DFT results

rhombohedral Sn2Si7C (space group R3m) ((0001) biaxial strain, ε = +0.75%) was studied in DFT-PBEsol (remark: without LO-TO splitting), where its highest Γ-point phonon frequency equals 715 1/cm.

Ti4MoWC4 (space group Pm) was studied in DFT-HSE06, where its volume equals 11 A^3/atom.